Computed values

| compound | symmetry | case | functional | remark | formation energy [eV/atom] |
|---|---|---|---|---|---|
| Cu2Ag7 | P-1 | - | r2SCAN+SOC | doubtful: it includes the strain energy of another functional's geometry | 0.07 |
| SnZrS4 | Cm | - | r2SCAN+D3(BJ) | - | -1.17 |
| Pt4Rh4TiSc3Mg4 | P-42m | - | MS-B86bl | doubtful: it includes the strain energy of another functional's geometry | -0.91 |
| PtCaO3 | P6322 | - | LAK | - | -1.80 |
| SnCd2Br6 | C2/m | isolated sheet, thickness 1 layer | PET-MAD-S 1.6+D3(BJ) (machine-learned potential) | - | -1.08 |
| Ni4Ru4WMo | Amm2 | - | PBEsol | - | 0.14 |
| TiTa4Hf3Si4 | Amm2 | - | r2SCAN | - | -0.69 |
| ordered InP0.2As0.8 | I4/mmm | - | MS0 | doubtful: it includes the strain energy of another functional's geometry | -0.01 |
| Bi2CaO4 | R-3m | isolated sheet, thickness 1 layer | r2SCAN+rVV10 | - | -1.82 |
| Ti3Nb2CN4 | C2/m | - | r2SCAN | - | -1.53 |
| TcCl3 | R-3m | - | r2SCAN+D3(BJ) | - | -0.96 |
| ZrS | P4/nmm | - | LDA | doubtful: it includes the strain energy of another functional's geometry | -1.81 |
| AlInCr4C2 | P-6m2 | - | BEEF-vdW | doubtful: it includes the strain energy of another functional's geometry | -0.03 |
| SnGaMn | I4/mmm | - | r2SCAN | doubtful | -0.09 |
| MnPd2O6 | P-31m | sheet, 1 layer | r2SCAN | doubtful: it includes the strain energy of another functional's geometry | -0.93 |
| Mg3PdAl3SnGe | P-6 | - | MACE-MPA-0 (machine-learned potential) | - | -0.31 |
| Ag2BaO2 | I41/amd | - | MACE-MPA-0 (machine-learned potential) | - | -1.23 |
| W2Ta3Hf3C8 | P2/m | - | rev-vdW-DF2 | doubtful: it includes the strain energy of another functional's geometry | -0.64 |
| RhPt8 | I4/mmm | - | r2SCAN | - | 0.00 |
| Li4Rb2Br5Cl | C2 | - | MS1 | doubtful: it includes the strain energy of another functional's geometry | -1.80 |
| Ru2Pt2CuAgAl12 | I4mm | - | r2SCAN | - | -0.39 |
| Ga2Al2In3P2As5 | Cm | - | LDA | doubtful: it includes the strain energy of another functional's geometry | -0.31 |
| LaWB4 | Cmmm | - | AM05 | doubtful: it includes the strain energy of another functional's geometry | -0.50 |
| Pd3Ti3Ge2Si | P-62m | - | r2SCAN | - | -0.77 |